DFT results

crystal; space group; case; method; q_Bader(P) for one atom 1.4 Å from the defect center [e]; q_Bader(P) averaged over 3 atoms 3.0 Å from the defect center [e]; q_Bader(In) averaged over 3 atoms 3.5 Å from the defect center [e]; q_Bader(In) averaged over 6 atoms 4.3 Å from the defect center [e]; q_Bader(In) averaged over 2 atoms 5.3 Å from the defect center [e]
zinc-blende InP; F-43m; (O_P + P_In) complex, charge +3; DFT (r2SCAN); 1.24; -0.58; 0.82; 0.84; 0.83